Crystal  Case  Functional  Remark  Result
α-cristobalite SiO2 (101) with silanol number α_OH = 4.9 nm⁻² (single silanols)  O atom (in a molecule with no bond to the surface; bonded to C and Si; one of 2 alike) of intact adsorbed (3-aminopropyl)triethoxysilane, areal coverage of 0.61 per square nanometer  r²SCAN ΔSCF on r²SCAN+rVV10 geometries  its lab check passed, but had no case like this  O 1s binding energy (referenced to the vacuum level of the adsorbate-free surface, calibrated to one measured line) 537.47 eV; O 1s CLS relative to the substrate component -0.50 eV; initial-state contribution to the O 1s core-level shift relative to the substrate peak -0.42 eV; relaxation contribution to the O 1s chemical shift with respect to the substrate peak -0.08 eV
clean surface of InGaZnO4 in the amorphous phase  O atom (bonded to C, and to Zn of the surface) of intact adsorbed CoCp(CO)2, areal coverage of 0.86 per square nanometer  PBEsol ΔSCF on r²SCAN+rVV10 geometries  its lab check passed, but had no case like this; one small patch, and a learned potential made the glass; a bond of the surface opens  O 1s binding energy (referenced to the vacuum level of the adsorbate-free surface, calibrated to one measured line) 537.32 eV; O 1s CLS relative to the substrate component 1.23 eV
bare TiN(100) surface  O atom (in CHO2; bonded to C, and to Ti of the surface; one of 2 alike) of reacted HCOOH (split into CHO2 (on Ti) and H (on N)), areal coverage of 0.86 per square nanometer  RPBE ΔSCF on r²SCAN+rVV10 geometries  its lab check passed, but had no case like this; other products may be lower  O 1s core-electron binding energy (CEBE) from E_F on a scale anchored to one measured line 532.07 eV
MIM capacitor with TiN(001) electrodes, amorphous HfO2 and amorphous SiO2 dielectrics and 1.7 added O per nm²  O atom (bonded to 2 Si at 1.62 Å with an angle of 128°; 4.3 Å into the amorphous SiO2 from the electrode's outer plane) in a stack  LAK ΔSCF on r²SCAN geometries  atoms' shifts narrowly missed their lab check; one small model of the interface; the oxide's binding energies are probably too high  BE(O 1s) from the Fermi level after calibration against a single measured line 532.66 eV
Al2O3 (amorphous, 7.2 surface OH per nm²)  O atom (bonded to C and Al, and to Al of the surface) of intact adsorbed AlMe2(OiPr), areal coverage of 0.90 per square nanometer  HSE06 ΔSCF on r²SCAN+rVV10 geometries  its lab check passed, but had no case like this; one small patch, and a learned potential made the glass; the surface is metastable, as it has a lower form; a bond of the surface opens  O 1s binding energy (referenced to the vacuum level of the adsorbate-free surface, calibrated to one measured line) 537.10 eV; O 1s CLS relative to the substrate component 1.11 eV
HfO2(-111) (monoclinic, hydroxylated, 2.3 terminal OH nm⁻² + 2.3 bridging OH nm⁻²)  surface O atom (bonded to Hf, and to Hf of the adsorbate; accepting an H bond from O; level with the adsorbate-free surface's top heavy atom) beside the adsorbed product of the step O-H* + HfCp(NMe2)3 → O-Hf(NMe2)3* + CpH, areal coverage of 0.76 per square nanometer  HSE06 ΔSCF on r²SCAN+rVV10 geometries  its lab check passed, but had no case like this; the product may have lower forms  O 1s binding energy (referenced to the vacuum level of the adsorbate-free surface, calibrated to one measured line) 534.97 eV; O 1s CLS relative to the substrate component -0.23 eV
a-HfO2 between two TiN(001) contacts (5.2 extra O/nm²)  O atom (bonded to 1 Ti at 1.89 Å and 2 Hf at 2.06 to 2.26 Å; 1.9 Å into the amorphous HfO2 from the electrode's outer plane) in a stack  PBEsol ΔSCF on r²SCAN geometries  atoms' shifts narrowly missed their lab check; one small model of the interface; the stack has a lower, rebuilt form; the oxide's binding energies are probably too high  BE(O 1s) from the Fermi level after calibration against a single measured line 530.18 eV
clean NiSi(010) (Pnma setting, b the shortest axis)  O atom (in CO; bonded to C) of reacted Ni(CO)4 (split into C3NiO3 (on Ni and Si) and CO (on Ni)), areal coverage of 0.89 per square nanometer  r²SCAN ΔSCF on r²SCAN+rVV10 geometries  its lab check passed, but had no case like this; the thin slab distorts; the surface is metastable, as it has a lower form; other products may be lower  O 1s core-electron binding energy (CEBE) from E_F on a scale anchored to one measured line 532.78 eV
gaseous ozone (O3)  O atom (bonded to 2 O), molecule in vacuo  PBEsol ΔSCF on r²SCAN+rVV10 geometries  -  O 1s core-electron binding energy (CEBE) relative to vacuum after calibration to a single measured line 547.25 eV; O 1s CLS relative to O coordinated to 2 H in an isolated H2O molecule 7.35 eV
adsorbate-free Mo (110) facet  O atom (bonded to 3 Mo of the surface) of the adsorbed product of the step OMe* → O* + CH3* (earlier: OMe is adsorbed alone), areal coverage of 0.89 per square nanometer  r²SCAN ΔSCF on r²SCAN+rVV10 geometries  the product may have lower forms  O 1s core-electron binding energy (CEBE) from E_F on a scale anchored to one measured line 530.27 eV
(2×2)-O_hcp/Ru(0001) at θ_O = 0.25  O atom (bonded to H and C, and to Ru of the surface; donating an H bond to O) of intact adsorbed BuOH, areal coverage of 0.99 per square nanometer  PBEsol ΔSCF on r²SCAN+rVV10 geometries  its lab check passed, but had no case like this  O 1s core-electron binding energy (CEBE) from E_F on a scale anchored to one measured line 532.87 eV
bare CoSi2(111), ending in a Si-Co-Si trilayer  O atom (bonded to H and C, and to Si of the surface) of intact adsorbed CF3COOH, coverage 0.91 per nm²  RPBE ΔSCF on r²SCAN+rVV10 geometries  its lab check passed, but had no case like this; at best metastable, as a reacted form is lower  O 1s core-electron binding energy (CEBE) from E_F on a scale anchored to one measured line 533.56 eV
amorphous Ta2O5 with 4.7 OH per nm²  surface O atom (bonded to H and Ta, and to Ti of the adsorbate; 1.0 Å below the adsorbate-free surface's top heavy atom) beside the adsorbed product of the step O-H* + Ti(NMe2)4 → O-Ti(NMe2)3* + HNMe2, coverage 0.79 per nm²  r²SCAN ΔSCF on r²SCAN+rVV10 geometries  its lab check passed, but had no case like this; one small patch, and a learned potential made the glass; the surface is metastable, as it has a lower form; the product may have lower forms  O 1s binding energy (referenced to the vacuum level of the adsorbate-free surface, calibrated to one measured line) 536.09 eV; O 1s CLS relative to the substrate component 0.86 eV; initial-state contribution to the O 1s core-level shift relative to the substrate peak 0.01 eV; relaxation contribution to the O 1s chemical shift with respect to the substrate peak 0.85 eV
hydroxylated anatase TiO2(001), with 4.7 terminal OH per nm²  surface O atom (bonded to Mo of the adsorbate; 3.0 Å above the adsorbate-free surface's top heavy atom) beside reacted MoF6 (split into F5MoO (with O from the slab, on Ti) and F (on Ti)), coverage 0.78 per nm²  r²SCAN ΔSCF on r²SCAN+rVV10 geometries  its lab check passed, but had no case like this; the real surface's full reconstruction is left out; other products may be lower; less sure, as electrons probably drifted into a level that the hole pulls down  O 1s binding energy (referenced to the vacuum level of the adsorbate-free surface, calibrated to one measured line) 538.56 eV; O 1s CLS relative to the substrate component 2.91 eV; relaxation contribution to the O 1s chemical shift with respect to the substrate peak 0.95 eV
uncovered (111) face of Y2O3 in its bixbyite form  -  PBEsol ΔSCF on r²SCAN+rVV10 geometries  its lab check passed, but had no case like this  O 1s binding energy (interior line, about 4 Å deep, referenced to the vacuum level, calibrated to one measured line) 534.05 eV
bare RuAl(110) surface  O atom (bonded to 2 Al and 2 Ru of the surface) of reacted NO (split into N (on Al and Ru) and O (on Al and Ru)), areal coverage of 1.00 per square nanometer  r²SCAN ΔSCF on r²SCAN+rVV10 geometries  its lab check passed, but had no case like this; other products may be lower  O 1s core-electron binding energy (CEBE) from E_F on a scale anchored to one measured line 529.55 eV
hydroxylated monoclinic ZrO2(-111), with 2.3 terminal OH, 2.3 bridging OH and 2.3 H2O per nm²  surface O atom (bonded to H and Zr; accepting 2 H bonds from O; 0.3 Å below the surface's top heavy atom; one of 3 alike)  PBEsol ΔSCF on r²SCAN+rVV10 geometries  its lab check passed, but had no case like this  O 1s core-electron binding energy (CEBE) relative to vacuum after calibration to a single measured line 535.91 eV; O 1s CLS relative to the substrate component 1.25 eV
Ir(111)-(2×2)-O (θ = 1/4, fcc sites)  O atom (bonded to C, and to Ir of the surface) of intact adsorbed acetic acid, areal coverage of 0.98 per square nanometer  PBEsol ΔSCF on r²SCAN+rVV10 geometries  at best metastable, as a reacted form is lower  O 1s core-electron binding energy (CEBE) from E_F on a scale anchored to one measured line 532.06 eV
bare hexagonal La2O3(0001)  O atom (in ClMoO2; bonded to Mo, and to La of the surface; one of 2 alike) of the adsorbed product of the step MoO2Cl2 → MoO2Cl* + Cl*, coverage 0.83 per nm²  r²SCAN ΔSCF on r²SCAN+rVV10 geometries  its lab check passed, but had no case like this; the product may have lower forms; a little less sure, as it converged slowly  O 1s binding energy (referenced to the vacuum level of the adsorbate-free surface, calibrated to one measured line) 534.32 eV
gaseous tris(tert-butoxy)(hydroxy)silane (Si(OH)(OtBu)3)  O atom (bonded to H and Si), molecule in vacuo  PBEsol ΔSCF on r²SCAN+rVV10 geometries  -  O 1s core-electron binding energy (CEBE) relative to vacuum after calibration to a single measured line 538.11 eV; O 1s CLS relative to O coordinated to 2 H in an isolated H2O molecule -1.79 eV
amorphous Si3N4 bearing 4.3 NH2 groups and 4.3 NH groups per square nanometer  O atom (bonded to N and Si of the surface) of adsorbed atomic O, areal coverage of 0.86 per square nanometer  HSE06 ΔSCF on r²SCAN+rVV10 geometries  its lab check passed, but had no case like this; one small patch, and a learned potential made the glass; the surface is metastable, as it has a lower form; a bond of the surface opens; less sure, as electrons probably drifted into a level that the hole pulls down  O 1s binding energy (referenced to the vacuum level of the adsorbate-free surface, calibrated to one measured line) 535.89 eV
hydroxylated rutile SnO2(110), with 4.7 terminal OH and 4.7 bridging OH per nm²  surface O atom (bonded to 3 Sn; 3.3 Å below the surface's top heavy atom; one of 6 alike)  HSE06 ΔSCF on r²SCAN+rVV10 geometries  its lab check passed, but had no case like this  O 1s core-electron binding energy (CEBE) relative to vacuum after calibration to a single measured line 536.27 eV; O 1s CLS relative to the substrate component 0.24 eV
OH/H-terminated Si(100)-(2×1) (one of each per dimer, all OH on the same side of the dimer row)  O atom (bonded to Mo; one of 2 alike) of intact adsorbed MoO2Cl2, areal coverage of 0.85 per square nanometer  PBEsol ΔSCF on r²SCAN+rVV10 geometries  its lab check passed, but had no case like this; at best metastable, as a reacted form is lower; less sure, as electrons probably drifted into a level that the hole pulls down  O 1s binding energy (referenced to the vacuum level of the adsorbate-free surface, calibrated to one measured line) 535.22 eV
nitrided SiO2 on Si(001)  mean line of the regular O atoms inside the amorphous SiO2 in a stack  r²SCAN ΔSCF on HSE06 geometries  one small model of the interface  XPS binding energy of O 1s from the silicon valence-band edge, calibrated to a single measured peak 532.53 eV
hydroxylated wurtzite ZnO(0001), with 5.6 bridging OH per nm²  O atom (bonded to H and C, and to Zn of the surface; donating an H bond to O) of intact adsorbed MeOH, coverage 0.92 per nm²  HSE06 ΔSCF on r²SCAN+rVV10 geometries  the slab has an unscreened polarization field; the slab's own field lowers the top's lines by roughly 0.2 eV against the substrate's; a bond of the surface opens  O 1s binding energy (referenced to the vacuum level of the adsorbate-free surface, calibrated to one measured line) 536.02 eV; O 1s CLS relative to the substrate component 2.90 eV
bare NiAl(110) surface  O atom (in C3NiO3; bonded to C; O-C 1.17 Å; one of 2 alike) of reacted Ni(CO)4 (split into C3NiO3 (on Al and Ni) and CO (on Ni)), areal coverage of 1.08 per square nanometer  RPBE ΔSCF on r²SCAN+rVV10 geometries  its lab check passed, but had no case like this; other products may be lower  O 1s core-electron binding energy (CEBE) from E_F on a scale anchored to one measured line 531.36 eV